First-principles data

## tetragonal Sn6Ge2Te3Se5 in I4/mmm, #139
GGA-PBEsol results
enthalpy of formation: -0.30 eV atom⁻¹

## orthorhombic BaRh2In5 in Immm, #71
r²SCAN+SOC results
remark: doubtful: it includes the strain energy of another functional's geometry
enthalpy of formation: -0.53 eV atom⁻¹

## monoclinic La2AsSe in C2/c, #15
PET-OMAD-S (machine-learned potential) results
enthalpy of formation: -1.70 eV atom⁻¹

## LaNi3Zn2 in Cmcm
MACE-MPA-0 (machine-learned potential) results
enthalpy of formation: -0.30 eV atom⁻¹

## orthorhombic BaAu2SiSe4 in I222, #23
r²SCAN-L results
remark: doubtful: it includes the strain energy of another functional's geometry
enthalpy of formation: -0.82 eV atom⁻¹

## monoclinic Ta2V4RhNi in Pm, #6
GGA-PBEsol results
enthalpy of formation: -0.20 eV atom⁻¹

## AgInP2Se6 in P-31c
PET-OMat-S (machine-learned potential) results
remark: doubtful: it includes the strain energy of another functional's geometry
enthalpy of formation: -0.22 eV atom⁻¹

## tetragonal Mg2RhAu in P4/mmm, #123
r2SCAN meta-GGA results
enthalpy of formation: -0.59 eV atom⁻¹

## Ga4Al2P4SbAs in Cmmm
r2SCAN meta-GGA results
enthalpy of formation: -0.02 eV atom⁻¹

## orthorhombic ZrSe5 in Cmcm, #63
r²SCAN+D3(BJ) results
enthalpy of formation: -0.79 eV atom⁻¹

## BaSrAg2Sn12 in I4/mmm
PET-MAD-S 1.6 (machine-learned potential) results
enthalpy of formation: -0.09 eV atom⁻¹

## tetragonal Ba4Hf2ZrTiS12 in I4mm, #107
r2SCAN meta-GGA results
enthalpy of formation: -2.07 eV atom⁻¹

## tetragonal LaY3AgAu in I4/mmm, #139
HSE06 hybrid DFT results
enthalpy of formation: -0.41 eV atom⁻¹

## tetragonal FrLiPo in P4/nmm, #129
GGA-PBEsol results
enthalpy of formation: -0.89 eV atom⁻¹

## tetragonal PbFAt in P4/nmm, #129, nanosheet, thickness 1 layer
rev-vdW-DF2 results
enthalpy of formation: -1.53 eV atom⁻¹

## tetragonal Fe2PtNi in I4/mmm, #139
GGA-PBEsol results
enthalpy of formation: -0.14 eV atom⁻¹